orthorhombic YTe2Se (Cmcm) | vdW-DF3-opt2 | ΔE_f -1.11 eV/atom